Calculated properties

[rev-vdW-DF2] ZrTiS₂Se₂ in P3̄m1: mean density of states in a window of roughly ±0.2 eV centred on E_F = 0.167 states/eV per atom